Calculations on CuFSe in C2/m with r²SCAN+rVV10 yield a V/N of 15.8 Å³ per atom.
With r²SCAN, we obtain for a (001)-oriented surface of InPdSr in Pnma (terminated by Sr over Pd) a mean in-plane tensile surface stress of 0.8 N/m.
Calculations on a Tm dopant on a Cu site in P-Cu2MoS4 with r²SCAN+rVV10 with HSE06 band edges (remark: further charges may be stable) yield a FWHM at 300 K of the luminescence from electron capture by a centre of charge +2 of 0.20 eV.
With r²SCAN+rVV10, we obtain for AlCdCl4 in P-1 a layer thickness z_max − z_min from atomic coordinates of 5.93 Å, an interlayer d-spacing of the bulk of 9.01 Å and a closest atomic contact between neighboring layers of 3.70 Å.
With r²SCAN, we obtain for a (001)-oriented surface of AgScCr2O8·2H2O in P-1 (terminated by a half-occupied layer of Ag over O, from the bulk band edges) an IP of 6.96 eV.
With r²SCAN, we obtain for the Si–Sn exchange defect in BaO9Si3Sn in P-6c2 (charge: 0) a formation energy of a close antisite pair of 2.60 eV.
With r²SCAN+rVV10 with HSE06 band edges, we obtain for a N dopant on a Se site in CaGa2Se4 in I422 (defect formation energy minimized over growth conditions) a defect formation energy at mid-gap of 2.42 eV.
With r²SCAN, we obtain for a (100)-oriented surface of B4Ir4Tb in P4_2/n (terminated by a half-occupied layer of Tb over Ir) an E_vac − E_F of 3.75 eV.
Calculations on interstitial O in AgK2O9Sb3 in Pn-3 (defect formation energy minimized over growth conditions) with r²SCAN with HSE06 band edges (remark: further charges may be stable) yield a formation energy at the VBM for charge state +1 of 1.89 eV, a formation energy at the VBM for charge state 0 of 2.90 eV, a formation energy at the VBM for charge state -1 of 4.18 eV and a formation energy at the VBM for charge state -2 of 7.43 eV.
Calculations on a Sn dopant on a Bi site in BiO9Sb3 in P2_1/m with HSE yield a (0/+1) thermodynamic transition level above the valence band edge of 1.98 eV, a (0/+1) thermodynamic transition level below the conduction band edge of 1.70 eV, a (-1/0) thermodynamic transition level above the valence band edge of 2.06 eV and a (-1/0) thermodynamic transition level below the conduction band edge of 1.62 eV.
With r²SCAN+rVV10 with HSE06 band edges, we obtain for a Mg dopant on an In site in ClInS4Sb2 in C2/m (defect formation energy minimized over growth conditions) a formation energy at the VBM for charge state 0 of 1.72 eV and a formation energy at the VBM for charge state -1 of 1.73 eV.
Calculations on a N dopant on a S site in Cd2HgS3 in Cc (4a (0.37, 0.25, 0.63)) with r²SCAN+rVV10 with HSE06 band edges yield a number of unpaired electrons per defect of charge +3 of 2, a number of unpaired electrons per defect of charge +2 of 1, a number of unpaired electrons per defect of charge +1 of 0.00 and a number of unpaired electrons per defect of charge -1 of 0.00.
With HSE, we obtain for a (110)-oriented surface of elpasolite F6NaRb2Y (terminated by a half-occupied layer of F over Rb2NaYF2, from the bulk band edges) an IP of 9.85 eV.
Calculations on Be on B's site in CsTaB2O6 in Pmn21 with HSE (remark: further charges may be stable) yield a (-1/0) thermodynamic transition level above the valence band edge of 1.10 eV and a (-1/0) thermodynamic transition level below the conduction band edge of 3.83 eV.
Calculations on a randomly mixed alloy of Y0.75Bi0.25F3 in Pnma with r²SCAN yield a mixing energy of 4.9 meV/atom, an alloy interaction parameter of 0.105 eV per shared site, a density ρ of 5.92 g/cm³ and a V/V_Vegard − 1 of 0.0 %.
Calculations on a Zr dopant on an Er site in Er3K4O8Sc in R-3m with r²SCAN with HSE06 band edges (remark: further charges may be stable) yield a no-phonon line energy for hole trapping by the defect in charge state 0 of 4.61 eV, a Franck–Condon relaxation energy on hole trapping by the 0 charge state of 1.10 eV, a mean phonon energy E_ph for capture of a hole by the 0 charge state of 61 meV, a lower bound on the HR factor for hole capture at charge 0 of 17.8, a classical hole capture barrier (q = 0) of 2.82 eV and a luminescence band maximum for radiative capture of a hole by the defect with charge 0 of 3.52 eV.
With r²SCAN+U, we obtain for a (110)-oriented surface of AlFeMgO4 in P4_122 (terminated by a half-occupied layer of Mg over FeAlO3, from the bulk band edges) an IP of 6.02 eV.
With r²SCAN with HSE06 band edges, we obtain for a N dopant on an O site in BBiO3 in P2_1/c (4e Wyckoff site, (x, y, z) = (0.26, 0.02, 0.36)) a zero-phonon line energy E_ZPL for capture of an electron by the defect with charge 0 of 3.32 eV, a reorganization energy for electron capture by the q = 0 defect of 1.10 eV, a mean phonon energy ħω for electron capture at q = 0 of 66 meV, a lower limit of the Huang-Rhys parameter for electron capture at q = 0 of 16.5, a classical energy barrier to non-radiative electron capture by the defect in charge state 0 of 1.13 eV and an emission peak energy for radiative electron capture in charge state 0 of 2.22 eV.
Calculations on a neutral vacancy on the vanadium sublattice in FeTi2V3 in R-3m (V-rich) with r²SCAN yield a defect formation enthalpy ΔH_f of 2.82 eV.
Calculations on Sr on Hf's site next to Zr on Hf's site in HfO2 in Pca21 with HSE (remark: the host may rearrange around Sr_Hf–Zr_Hf(+2); the host may rearrange around Sr_Hf–Zr_Hf(+1)) yield a (+1/+2) thermodynamic transition level above the valence band edge of 0.56 eV and a (+1/+2) thermodynamic transition level below the conduction band edge of 5.52 eV.
Calculations on a (01-12)-oriented surface of Ca3GeN3 in R-3 (terminated by Ca over N, from the bulk band edges) with HSE yield an IP of 3.33 eV.
Calculations on C on Ga's site next to In on Ga's site in wurtzite GaN in P63mc with HSE yield an E_bind for (C_Ga-In_Ga)^{+2} formed from C_Ga^{+2} + In_Ga^{0} (positive if bound) of 0.47 eV, an E_bind for (C_Ga-In_Ga)^{+1} formed from C_Ga^{+1} + In_Ga^{0} (positive if bound) of 0.20 eV and an E_bind for (C_Ga-In_Ga)^{0} formed from C_Ga^{+1} + In_Ga^{0} + e⁻ (positive if bound) of 0.40 eV.
Calculations on Li migration by the vacancy mechanism in Li4TaNb3O12 in R3 (charge: 1, path: the easiest that leads in all three directions) with r²SCAN on a learned potential's paths yield an activation energy for migration in all three dimensions of 1.37 eV.
Calculations on a N dopant on a Se site in CdCu2S2Se2Si in C2 with r²SCAN with HSE06 band edges (remark: further charges may be stable) yield a number of unpaired electrons per defect of charge 0 of 1 and a number of unpaired electrons per defect of charge -1 of 0.00.